DFT results

ordered In<sub>0.5</sub>Ga<sub>0.5</sub>Se (P3m1), neutral antisite gallium on the indium sublattice (GaIn) (site 3 of 3), 36-atom cell, from the pure elements
functional: r2SCAN+D3(BJ)
ΔE<sub>f</sub>: -0.1 eV

Pd<sub>7</sub>Se<sub>2</sub>(010) (P2<sub>1</sub>/c), 10.7 Å film
functional: DFT-PBEsol
specific surface energy: 1.3 J m-2